{"compound": "bare (0001)-oriented rhenium surface", "system": "ordered monolayer of the thiol C10H5F17S (R-SH → RS* + ½ H2, R = 1H,1H,2H,2H-perfluorodecyl), 2.54 molecules/nm², 1 per cell", "method": "rev-vdW-DF2", "remark": "this kind of calculation missed its lab check; such tilts were far too large", "tilt of the tails from the surface normal [degrees]": 47}
{"compound": "clean rutile TiO₂(110) slab", "system": "ordered monolayer of the amine C12H27N (R-NH2 → RNH2*, R = dodecyl), 2.61 molecules/nm², 1 per cell", "method": "rev-vdW-DF2", "remark": "this kind of calculation missed its lab check; sensitive to the slab's thickness; such tilts were far too large", "tilt of the tails from the surface normal [degrees]": 63}
{"compound": "bare AlN(101̄0) surface", "system": "ordered monolayer of the amine C8H19N (R-NH2 → RNH2*, R = octyl), 3.24 molecules/nm², 1 per cell", "method": "rev-vdW-DF2", "remark": "this kind of calculation missed its lab check; such tilts were far too large; protons moved, so the layer isn't quite the equation's product", "tilt of the tails from the surface normal [degrees]": 55}
{"compound": "bare (111)-oriented nickel surface", "system": "ordered monolayer of the thiol C11H24S (R-SH → RS* + ½ H2, R = undecyl), 3.85 molecules/nm², 1 per cell", "method": "rev-vdW-DF2", "remark": "this kind of calculation missed its lab check; such tilts were far too large", "tilt of the tails from the surface normal [degrees]": 46}
{"compound": "bare (110)-oriented tantalum surface", "system": "ordered monolayer of the thiol C12H23F3S (R-SH → RS* + ½ H2, R = 12,12,12-trifluorododecyl), 4.35 molecules/nm², 1 per cell", "method": "rev-vdW-DF2", "remark": "this kind of calculation missed its lab check; such tilts were far too large", "tilt of the tails from the surface normal [degrees]": 37}
{"compound": "bare (110)-oriented tungsten surface", "system": "ordered monolayer of the carboxylic acid C12H25NO2 (R-COOH → RCOO* + ½ H2, R = 11-aminoundecyl), 3.54 molecules/nm², 1 per cell", "method": "rev-vdW-DF2", "remark": "this kind of calculation missed its lab check; such tilts were far too large; a carboxylate has bent over, and binds through its carbon too", "tilt of the tails from the surface normal [degrees]": 52}
{"compound": "bare (111)-oriented aluminum surface", "system": "ordered monolayer of the alcohol C10H5F17O (R-OH → RO* + ½ H2, R = 1H,1H,2H,2H-perfluorodecyl), 3.63 molecules/nm², 1 per cell", "method": "rev-vdW-DF2", "remark": "this kind of calculation missed its lab check; such tilts were far too large", "tilt of the tails from the surface normal [degrees]": 22}
{"compound": "bare m-HfO₂(001) surface", "system": "ordered monolayer of the carboxylic acid C7H5F9O2 (R-COOH → RCOO* + H*, R = 1H,1H,2H,2H-perfluorohexyl, H* on a surface anion), 3.79 molecules/nm², 1 per cell", "method": "rev-vdW-DF2", "remark": "this kind of calculation missed its lab check; such tilts were far too large; includes a rearrangement of the surface", "tilt of the tails from the surface normal [degrees]": 24}
{"compound": "bare (110)-oriented niobium surface", "system": "ordered monolayer of the carboxylic acid C9H18O2 (R-COOH → RCOO* + ½ H2, R = octyl), 4.34 molecules/nm², 1 per cell", "method": "rev-vdW-DF2", "remark": "this kind of calculation missed its lab check; such tilts were far too large; a carboxylate has bent over, and binds through its carbon too", "tilt of the tails from the surface normal [degrees]": 39}
{"compound": "Si(111), with one OH on each top Si atom", "system": "ordered monolayer of the aminosilane C22H49NSi (O-H* + R-SiMe2(NMe2) → O-SiMe2R* + HNMe2, R = octadecyl), 2.61 molecules per nm², 1 per cell", "method": "rev-vdW-DF2", "remark": "this kind of calculation missed its lab check; such tilts were far too large", "tilt of the tails from the surface normal [degrees]": 62}
{"compound": "bare ZrN(100) surface", "system": "ordered monolayer of the carboxylic acid C19H38O2 (R-COOH → RCOO* + ½ H2, R = octadecyl), 3.18 molecules/nm², 1 per cell", "method": "rev-vdW-DF2", "remark": "this kind of calculation missed its lab check; such tilts were far too large", "tilt of the tails from the surface normal [degrees]": 58}
{"compound": "bare (111)-oriented silver surface", "system": "ordered monolayer of the sulfonic acid C8H18O3S (R-SO3H → RSO3* + ½ H2, R = octyl), 4.63 molecules/nm², 1 per cell", "method": "rev-vdW-DF2", "remark": "this kind of calculation missed its lab check; such tilts were far too large", "tilt of the tails from the surface normal [degrees]": 38}
{"compound": "4H-SiC(0001), with one OH on each top Si atom", "system": "ordered monolayer of the aminosilane C12H29NSi (O-H* + R-SiMe2(NMe2) → O-SiMe2R* + HNMe2, R = octyl), 2.44 molecules per nm², 1 per cell", "method": "rev-vdW-DF2", "remark": "this kind of calculation missed its lab check; on the hexagonally stacked one of this polytype's two terraces; such tilts were far too large", "tilt of the tails from the surface normal [degrees]": 54}
{"compound": "bare wurtzite ZnO(10-10)", "system": "ordered monolayer of the phosphonic acid C6H2F5O3P (R-PO(OH)2 → RPO3H* + H*, R = pentafluorophenyl, H* on a surface anion), 2.98 molecules per nm², 1 per cell", "method": "rev-vdW-DF2", "remark": "this kind of calculation missed its lab check; such tilts were far too large", "tilt of the tails from the surface normal [degrees]": 19}
{"compound": "bare Cu(100)", "system": "ordered monolayer of the phosphonic acid C6H6F9O3P (R-PO(OH)2 → RPO3H* + ½ H2, R = 1H,1H,2H,2H-perfluorohexyl), 3.16 molecules per nm², 1 per cell", "method": "rev-vdW-DF2", "remark": "this kind of calculation missed its lab check; such tilts were far too large", "tilt of the tails from the surface normal [degrees]": 39}
{"compound": "bare m-ZrO₂(001) surface", "system": "ordered monolayer of the carboxylic acid C5H10O2 (R-COOH → RCOO* + H*, R = butyl, H* on a surface anion), 3.73 molecules/nm², 1 per cell", "method": "rev-vdW-DF2", "remark": "this kind of calculation missed its lab check; such tilts were far too large; includes a rearrangement of the surface", "tilt of the tails from the surface normal [degrees]": 59}